DFT results

Formula	Method	Valence band offset Ev(film) − Ev(substrate) [eV]	Conduction band offset Ec(film) − Ec(substrate) [eV]
NaBiO3 (0001) [R-3] covered by Al4C3 (0001) [R-3m]	r2SCAN+rVV10 with HSE06 band edges	2.57	2.08